Computed values

1. hexagonal HfZrCu2Ga2 [P-6m2, #187], ε_[0001] = -0.5%, uniaxial: optB88-vdW calculated bandgap energy 0.0 eV
2. monoclinic Ag3AuCd2Ge2S4Se4 [C2, #5]: LMBJ calculated E_g (direct) 1.368 eV
3. triclinic Mg2SiGeO6 [P1, #1], ε_[001] = +1.5%, uniaxial: rigid-ion Morse (force field) (remark: doubtful: it relaxed to a cell whose proportions differ from the given one's by over 8%) strain energy per atom 1.014 meV atom⁻¹, axial stress under uniaxial loading (tensile positive) 2.085 GPa
4. Bi2Sb2STe5, sheet: DFT (LDA) (remark: doubtful: it includes the strain energy of another functional's geometry) ΔH_f -0.1 eV/atom
5. rhombohedral C6H18B3Cl6N3Si3 [R3c, #161]: HSE06+D3(BJ) calculated bandgap energy 6.7 eV
6. cubic perovskite BaTiO3: RPA@r2SCAN ΔE (vs. Amm2 phase) 10.12 meV atom⁻¹
7. trigonal Ni2Au3CuSn6 [P-31m, #162], +1% biaxial strain parallel to (0001): DFT (r2SCAN) V/N 20 Å^3/atom
8. tetragonal VW7 [P4/mmm, #123]: OFR2 calculated bandgap energy 0.0 eV